Computed values

We ran r2SCAN on GaTi<sub>4</sub>PN<sub>2</sub> [P-6m2] and found that its states at the Fermi level is 0.32 per eV per atom.

When AgYSb<sub>2</sub> [P4/nmm] is calculated with r2SCAN, the states at the Fermi level is 0.27 per eV per atom.

When ZrY<sub>4</sub>As<sub>5</sub> [I4/m] is calculated with r2SCAN, the states at the Fermi level is 0.21 per eV per atom.

When Ca4AuSn8 [Pmm2] is calculated with r2SCAN, the states at the Fermi level is 0.45 per eV per atom.

We ran r2SCAN on Pt<sub>4</sub>Ru<sub>5</sub> [I4/mmm] and found that its states at the Fermi level is 0.85 per eV per atom.

When Mn<sub>3</sub>Nb<sub>3</sub>Ge<sub>2</sub>Si [P-62m] is calculated with r2SCAN, the states at the Fermi level is 0.50 per eV per atom.

We ran r2SCAN on Mg14FeGa [Amm2] and found that its states at the Fermi level is 0.39 per eV per atom.

When Sc<sub>4</sub>AuSe<sub>2</sub>S [P2/m] is calculated with r2SCAN, the states at the Fermi level is 0.58 per eV per atom.

We ran r2SCAN on Yb2CuGe6 [C2/m] and found that its states at the Fermi level is 0.55 per eV per atom.

When Al<sub>2</sub>Mg [P6<sub>3</sub>/mmc] is calculated with r2SCAN, the states at the Fermi level is 0.37 per eV per atom.

We ran r2SCAN on Al<sub>3</sub>AuPdNiZr<sub>3</sub> [P-6] and found that its states at the Fermi level is 0.52 per eV per atom.

We ran r2SCAN on Co<sub>2</sub>Fe<sub>3</sub>Y [P6/mmm] and found that its states at the Fermi level is 0.57 per eV per atom.

When ZnCu<sub>2</sub>Sc<sub>3</sub> [P-3m1] is calculated with r2SCAN, the states at the Fermi level is 0.63 per eV per atom.

We ran r2SCAN on Sn<sub>7</sub>Ga<sub>4</sub>Ba<sub>3</sub> [C2/m] and found that its states at the Fermi level is 0.33 per eV per atom.

When In<sub>6</sub>Ba [P4/nbm] is calculated with r2SCAN, the states at the Fermi level is 0.27 per eV per atom.

We ran r2SCAN on Ni<sub>9</sub>WGe<sub>2</sub> [P4/mmm] and found that its states at the Fermi level is 0.80 per eV per atom.

When AuZn6Ga2 [Immm] is calculated with r2SCAN, the states at the Fermi level is 0.29 per eV per atom.

We ran r2SCAN on Ag2TeSe3 [Immm] and found that its states at the Fermi level is 0.26 per eV per atom.

We ran r2SCAN on RuMoTi<sub>2</sub> [P4/mmm] and found that its states at the Fermi level is 0.73 per eV per atom.

When Y<sub>8</sub>Ge<sub>3</sub>BiTe<sub>4</sub> [R-3m] is calculated with r2SCAN+rVV10, the states at the Fermi level is 0.17 per eV per atom.

When IrCo<sub>3</sub> [Pmmn] is calculated with r2SCAN, the states at the Fermi level is 0.76 per eV per atom.

When IrNaKBr<sub>6</sub> [P312] is calculated with r2SCAN+rVV10, the states at the Fermi level is 0.51 per eV per atom.

We ran r2SCAN on InFe<sub>4</sub>Ta [F-43m] and found that its states at the Fermi level is 0.38 per eV per atom.

When Fe<sub>3</sub>Mo<sub>3</sub>C [Fd-3m] is calculated with r2SCAN, the states at the Fermi level is 0.79 per eV per atom.